PBEsol predicts that a sheet of NbS2 has a mean 2D Young's modulus of 92.04 N/m.
PET-OMAD-S (machine-learned potential) predicts that a sheet of Ga2SeS has a mean 2D Young's modulus of 70.85 N/m.
PBE gives a sheet of germanium carbide a mean 2D Young's modulus of 141.6 N/m.
PBEsol gives a sheet of TiW2Se3Te3 a mean 2D Young's modulus of 70.13 N/m.